formula & symmetry & case & theory & remark & E_vac − E_F [eV] \\
\hline
Ta3Mo & P4/nmm & (101) surface, 9.4 Å film & r²SCAN+SOC & - & 3.71 \\
cubic TiV2Ru (110) & F-43m & d_slab = 4.2 Å & mTASK & - & 3.79 \\
Au2Zn2Al & - & slab cut parallel to the (010) plane, thickness ≈ 14 Å, indices referred to the ordered cell, Cu substituted for the outermost Au & PBEsol & doubtful: the cells may differ in a second way, such as a distortion that only some of them made, so their differences needn't come from the stated change & 4.54 \\
L12 MnPd3 (111) & Pm-3m & d_slab = 11.1 Å & HISS & - & 4.68 \\
tetragonal Zr5Cu2Al (100) & I4/mmm & d_slab = 10.7 Å & HSEsol & - & 3.70 \\
monoclinic CoMnS3 (100) & P21/m & d_slab = 11.3 Å & HSE06 & doubtful & 5.79 \\
orthorhombic RuRh5Al6 (001) & Immm & d_slab = 18.9 Å & r²SCAN+D3(BJ)-ATM & - & 4.76 \\
ZnIn2Se4 & - & two-dimensional structure & PBEsol & doubtful & 6.29 \\
V2Rh3 & Immm & (001) surface, 13.7 Å film & r²SCAN+SOC & - & 4.21 \\
orthorhombic Mn6Co5Pt (001) & Immm & d_slab = 18.2 Å & r²SCAN & - & 4.31 \\
Sc3Zr & P4/mmm & (110) surface, 4.5 Å film & r²SCAN+SOC & - & 3.01 \\
monoclinic CoNi2Se4 (001) & C2/m & d_slab = 15.9 Å & r²SCAN+SOC & - & 5.35 \\
cubic MgZrIrAl (110) & F-43m & d_slab = 4.5 Å & PBEsol & - & 3.86 \\
rhombohedral AgRu (11-20) & R-3m & d_slab = 5.4 Å & LDA & - & 4.59 \\
trigonal TaVN (11-20) & P3m1 & d_slab = 6.0 Å & r²SCAN+SOC & - & 3.67 \\
tetragonal La2NiGa10 (101) & I4/mmm & d_slab = 8.5 Å & PBEsol & - & 4.16 \\